DFT results

Q: What does r2SCAN give for MgV6P4 [P-6m2]?
A: The formation energy is -0.80 eV atom⁻¹.